DFT results

- regular Si-Si bond + H, near the SiO2/Si0.75Ge0.25(001) interface (Si0.75Ge0.25 strained to Si), 1.5 Å into the Si0.75Ge0.25 from interface 1: DFT (r2SCAN) (remark: one site in one model; one charge is only metastable; the passivant doesn't stay bonded at the defect; the defect moves or rebonds away from this site; the same calculation in HSE06 missed its lab check) transition level above valence band of Si0.75Ge0.25 (+1/0) -0.21 eV